Computed values

When Mg₂RaS₃ (No. 71) is calculated with r²SCAN shifted to the HSE06 gap, the long-wavelength index of refraction is 2.14, the ε∞ is 4.60, the index of refraction n for 589 nm light is 2.22, the birefringence in the long-wavelength limit is 0.024, the 589 nm birefringence is 0.030 and the Abbe number (νd) is 22.
When NiCuAg₂F₆ (No. 14) is calculated with r²SCAN+U shifted to the HSE06 gap, the long-wavelength index of refraction is 1.67, the ε∞ is 2.79, the index of refraction n for 589 nm light is 1.69, the birefringence in the long-wavelength limit is 0.050, the 589 nm birefringence is 0.059 and the Abbe number (νd) is 39.